Simulation summary

crystal, case, method, remark, result
"2L WS2 (3R, AbA/BcB)", "sites labeled bottom to top, uppercase for anions, carriers induced equally by top and bottom gates, Fermi-Dirac occupations at 300 K, frozen geometry, potential in the vacuum above minus that below, each extrapolated to midway between the highest and lowest atoms", rev-vdW-DF2 with spin-orbit coupling, the same calculation in r2SCAN+rVV10 missed its lab check, electrostatic potential step with 3×10¹³ holes per cm² -42.2 mV; electrostatic potential step with 1×10¹³ holes per cm² -53.8 mV; electrostatic potential step with 0.3×10¹³ holes per cm² -58.5 mV; electrostatic potential step with no carriers -60.7 mV; electrostatic potential step with 0.3×10¹³ electrons per cm² -54.2 mV; electrostatic potential step with 1×10¹³ electrons per cm² -41.6 mV
4-layer stack of BN in Ab Bc Ab Bc stacking, "sites labeled bottom to top, uppercase for anions, carriers induced equally by top and bottom gates, Fermi-Dirac occupations at 300 K, frozen geometry, potential in the vacuum above minus that below, each extrapolated to midway between the highest and lowest atoms", rev-vdW-DF2, the same calculation in r2SCAN+rVV10 missed its lab check, electrostatic potential step with 3×10¹³ holes per cm² 18.3 mV; electrostatic potential step with 1×10¹³ holes per cm² 51.5 mV; electrostatic potential step with 0.3×10¹³ holes per cm² 94.8 mV; electrostatic potential step with no carriers 133.6 mV
AbA–BcB stacking of bilayer WSSe with its S-W-Se sheets in S-to-S contact, "sites labeled bottom to top, uppercase for anions, carriers induced equally by top and bottom gates, Fermi-Dirac occupations at 300 K, frozen geometry, potential in the vacuum above minus that below, each extrapolated to midway between the highest and lowest atoms", rev-vdW-DF2 with spin-orbit coupling, the same calculation in r2SCAN+rVV10 missed its lab check, electrostatic potential step with 3×10¹³ holes per cm² -58.3 mV; electrostatic potential step with 1×10¹³ holes per cm² -67.6 mV; electrostatic potential step with 0.3×10¹³ holes per cm² -71.2 mV; electrostatic potential step with no carriers -72.8 mV; electrostatic potential step with 0.3×10¹³ electrons per cm² -64.7 mV; electrostatic potential step with 1×10¹³ electrons per cm² -49.5 mV